With scalar-relativistic Hartree-Fock, we obtain for an isolated pair of neutral C and Pd atoms (lowest electronic state found, head-on collision, by centre-of-mass energy) (remark: not checked against measurements) a distance of closest approach (at 1 eV) of 1.492 Å, a distance of closest approach (at 3 eV) of 1.372 Å, a distance of closest approach (at 10 eV) of 1.194 Å, a distance of closest approach (at 30 eV) of 1.008 Å, a distance of closest approach (at 100 eV) of 0.800 Å and a distance of closest approach (at 300 eV) of 0.615 Å. Calculations on diffusion of the interstitial Cu along the Σ3 (112)[1-10] symmetric tilt grain boundary in rock-salt TiN with RPBE (remark: not checked against measurements) yield a migration barrier (along [1-10]) of 1.74 eV.